{"compound": "Ca2SbI", "space_group": "No. 166", "system": "gap: own, wavelength: 589, thickness: 500", "method": "r2SCAN+rVV10 with independent particles and r2SCAN+rVV10's gap, where absorption reaches 1 per μm", "remark": "by direct transitions alone, 0.45 eV above the indirect gap", "absorption onset (α = 1 μm⁻¹) [eV]": 1.84}